CdSTe2Zn2 in C222, #21, bismuth-on-tellurium substitution, 25% Bi / rMS-RPBEl / calculated energy gap between occupied and unoccupied states 0.000 eV
Al5In2P3Sb4 in Cm, #8, neutral aluminum-site vacancy (site 5 of 5), 42-atom cell / PBEsol0 (remark: doubtful: the moment doesn't fit the electron count, so bands are partly filled on this k-mesh) / calculated energy gap between occupied and unoccupied states 0.000 eV / M_tot per cell 1.5 μ_B / maximum atom-resolved spin moment 0.134 μ_B
ILiNi2O6 in R3, #146 / PBEsol / calculated energy gap between occupied and unoccupied states 0.161 eV / calculated widest gap in the density of states around E_F 0.792 eV
Hf3S4SeTe in Cm, #8, bismuth-on-selenium substitution, 1 in 4 / r2SCAN+D3(BJ) / calculated energy gap between occupied and unoccupied states 0.000 eV
O4ScV in C2/c, #15, titanium-on-scandium substitution, 1 in 4 / DD-RSH-CAM / calculated energy gap between occupied and unoccupied states 3.807 eV / M_tot per cell 1 μ_B / maximum atom-resolved spin moment 1.011 μ_B
wolframite-type ScNbO4 in P2/c, Zn substituting for Nb, 1 in 4 / M05-2X / calculated energy gap between occupied and unoccupied states 3.301 eV / M_tot per cell 3 μ_B / maximum atom-resolved spin moment 0.749 μ_B
HfSn4Se10 in P-3m1, I substituting for Se (site 3 of 5), 1 in 30 / HSE06+D3(BJ) / calculated energy gap between occupied and unoccupied states 0.000 eV
Mo3S3Se2Te in P3m1, neutral S vacancy (site 2 of 3), 36-atom cell / BEEF-vdW / calculated energy gap between occupied and unoccupied states 0.000 eV